Calculated properties

## monatomic hydrogen adsorbed on the (110) facet of NiAl terminated by both Al and Ni after uptake of 4.3 iodine adatoms per square nanometer, A = 0.94 nm²
rev-vdW-DF2 results
shortest bond from adsorbate H to surface Ni: 1.69 Å
shortest bond from adsorbate H to surface Al: 1.90 Å

## atomic H on Ni(111)
rev-vdW-DF2 results
shortest bond from adsorbate H to surface Ni: 1.70 Å